Calculated properties

interstitial H near the interface of SiO2 on Si(110), 5.2 Å into the amorphous SiO2 from interface 2, bonded to 1 O at charge +1, bonded to 1 Si at charge -1 by r²SCAN (remark: one site in one model; one charge is only metastable; a lower state of another sort isn't counted; its depth differs with its charge; the same calculation in HSE06 missed its lab check) => energy of the +1/0 charge transition level above the valence-band maximum of silicon 1.56 eV